Calculated properties

| Formula | Case | Theory | Calculated energy gap [eV] |
|---|---|---|---|
| 3R-copper indium oxide | uniaxial strain ε = -0.75% along [11-20] | HISS | 2.7 |